DFT results

Ni5S (space group P-1) (on the lattice of Pd5S) was studied in HISS (remark: doubtful: the cells may differ in a second way, such as a distortion that only some of them made, so their differences needn't come from the stated change), where its density of states N(E) averaged over approximately E_F ± 0.2 eV equals 0.193 states/eV per atom, its spin polarization ratio near the Fermi energy equals -1.92 % and its largest on-site spin moment equals 0.962 μB.
Within SOGGA, HfMoWN₃ (space group Imm2, No. 44) is found to have a density of states N(E) averaged over approximately E_F ± 0.2 eV of 0.548 states/eV per atom.
Fe₃Pb₂ (space group R3̄m, No. 166) was studied in MS0, where its density of states N(E) averaged over approximately E_F ± 0.2 eV equals 0.430 states/eV per atom, its spin polarization ratio near the Fermi energy equals 18.15 % and its largest on-site spin moment equals 2.466 μB.
WCu₈ (space group I4/mmm, No. 139) was studied in DFT-r2SCAN, where its density of states N(E) averaged over approximately E_F ± 0.2 eV equals 0.441 states/eV per atom.
NbMnNiAl (space group F-43m) (on the lattice of NbMnIrAl) was studied in DFT-PBEsol, where its density of states N(E) averaged over approximately E_F ± 0.2 eV equals 0.875 states/eV per atom, its average Fermi velocity equals 2.629 10⁵ m/s, its isotropic shear modulus μ (Hill approximation) equals 52.85 GPa, its VRH-averaged elastic modulus E equals 142.2 GPa, its elastic tensor component C11 equals 188.4 GPa and its elastic tensor component C12 equals 134.8 GPa.
TaNbC₂ (space group P6̄m2, No. 187) (P = 5 GPa) was studied in DFT (LDA), where its density of states N(E) averaged over approximately E_F ± 0.2 eV equals 0.396 states/eV per atom and its average Fermi velocity equals 4.524 10⁵ m/s.
Within v2-sregTM, Cu3AsSe4 (space group I-42m) is found to have a density of states N(E) averaged over approximately E_F ± 0.2 eV of 0.271 states/eV per atom.
Pb₂NbO₄ (space group I4/mmm, No. 139) (in the unit cell of Ba₂NbO₄) was studied in DFT (LDA), where its density of states N(E) averaged over approximately E_F ± 0.2 eV equals 0.395 states/eV per atom.
Within DFT-PBEsol, TiV₄Mo (space group F4̄3m, No. 216) is found to have a density of states N(E) averaged over approximately E_F ± 0.2 eV of 1.610 states/eV per atom, an isotropic shear modulus μ (Hill approximation) of 34.71 GPa, a VRH-averaged elastic modulus E of 98.35 GPa, an elastic tensor component C11 of 250.1 GPa, an elastic tensor component C12 of 170.0 GPa and an elastic tensor component C44 of 31.54 GPa.
Within DFT-PBEsol, V2CSb (space group P63/mmc) (+3% biaxial strain in the (0001) plane) is found to have a density of states N(E) averaged over approximately E_F ± 0.2 eV of 0.965 states/eV per atom, a strain energy of 21.60 meV atom⁻¹ and a mean biaxial stress (tension positive) of 8.779 GPa.
Within DFT-r2SCAN, W₃TiC₂Ge₂ (space group P3m1, No. 156) is found to have a density of states N(E) averaged over approximately E_F ± 0.2 eV of 0.347 states/eV per atom, an isotropic shear modulus μ (Hill approximation) of 96.65 GPa, a VRH-averaged elastic modulus E of 253.4 GPa, an elastic tensor component C11 of 312.1 GPa, an elastic tensor component C12 of 163.4 GPa and an elastic tensor component C13 of 185.4 GPa.
Within OFR2, ScAgGa (space group P6̄m2, No. 187) is found to have a density of states N(E) averaged over approximately E_F ± 0.2 eV of 0.695 states/eV per atom and an average Fermi velocity of 4.382 10⁵ m/s.
Within MS1, RuPd8 (space group I4/mmm) is found to have a density of states N(E) averaged over approximately E_F ± 0.2 eV of 1.049 states/eV per atom, a spin polarization ratio near the Fermi energy of -17.88 % and a largest on-site spin moment of 2.084 μB.
RePd6Au2 (space group C2/m) (+1% biaxial strain in the (010) plane) was studied in DFT-r2SCAN, where its density of states N(E) averaged over approximately E_F ± 0.2 eV equals 1.109 states/eV per atom, its strain energy equals 1.712 meV atom⁻¹ and its mean biaxial stress (tension positive) equals 1.662 GPa.
ThSi2-type YSi₂ (ε_biax = +1.2% in the (001) plane) was studied in r²SCAN+D3(BJ), where its density of states N(E) averaged over approximately E_F ± 0.2 eV equals 0.432 states/eV per atom, its strain energy equals 1.574 meV atom⁻¹ and its mean biaxial stress (tension positive) equals 0.824 GPa.
Within DFT-r2SCAN, Au₄Ga₃P₃ (space group P3m1, No. 156) is found to have a density of states N(E) averaged over approximately E_F ± 0.2 eV of 0.302 states/eV per atom.
β-Cr2N (space group P-31m) (+3% uniaxial strain along [1-100]) was studied in DFT-PBEsol, where its density of states N(E) averaged over approximately E_F ± 0.2 eV equals 1.010 states/eV per atom, its strain energy equals 8.801 meV atom⁻¹ and its uniaxial stress σ (positive in tension) equals 10.34 GPa.
V₂TiS₄Se₂ (space group P3m1, No. 156) (in the unit cell of V₂CrS₄Se₂) was studied in rev-vdW-DF2, where its density of states N(E) averaged over approximately E_F ± 0.2 eV equals 0.597 states/eV per atom, its spin polarization ratio near the Fermi energy equals -25.02 % and its largest on-site spin moment equals 0.696 μB.
Within OFR2, NbO (space group Pm3̄m, No. 221) (shear strain of +2.25% between the [001] and [110] directions) is found to have a density of states N(E) averaged over approximately E_F ± 0.2 eV of 0.365 states/eV per atom, a strain energy of 2.195 meV atom⁻¹ and a shearing stress (τ) of 2.588 GPa.
Within WC, YSc₂SnC (space group P4/mmm, No. 123) is found to have a density of states N(E) averaged over approximately E_F ± 0.2 eV of 0.499 states/eV per atom.
Within rev-vdW-DF2+U, Y₄SnSiS₂ (space group I4̄m2, No. 119) is found to have a density of states N(E) averaged over approximately E_F ± 0.2 eV of 0.245 states/eV per atom.
Within DFT-r2SCAN, SnSi₃C₂Ge₂ (space group P4̄m2, No. 115) is found to have a density of states N(E) averaged over approximately E_F ± 0.2 eV of 0.161 states/eV per atom.
BiTe (space group Fm3̄m, No. 225) (+1.5% equibiaxial strain in (001), other strain components zero) was studied in r²SCAN+D3(BJ), where its density of states N(E) averaged over approximately E_F ± 0.2 eV equals 0.783 states/eV per atom, its average Fermi velocity equals 11.82 10⁵ m/s, its strain energy equals 6.677 meV atom⁻¹ and its mean biaxial stress (tension positive) equals 1.914 GPa.
Pd₃Co₂ (space group Cmmm, No. 65) was studied in AM05, where its density of states N(E) averaged over approximately E_F ± 0.2 eV equals 1.072 states/eV per atom, its spin polarization ratio near the Fermi energy equals -74.77 % and its largest on-site spin moment equals 1.931 μB.